With r2SCAN+U, we obtain for AlW2MoO8 (space group P2/c) a mean Al Bader volume of 3.4 Å3, a mean W Bader volume of 9.8 Å3, a mean Mo Bader volume of 12.1 Å3 and a mean O Bader volume of 11.9 Å3. With r2SCAN+rVV10, we obtain for cubic K12O3SI4 (space group Im-3m) a per-atom electron population of the occupied K(3p) states of 6.0, a K 3p-band center vs. VBM (occupied states) of -14.00 eV, a per-atom electron population of the occupied O(2p) states of 5.4, an O 2p-band center vs. VBM (occupied states) of -0.44 eV, a per-atom electron population of the occupied S(3p) states of 5.4 and a S 3p-band center vs. VBM (occupied states) of -0.74 eV.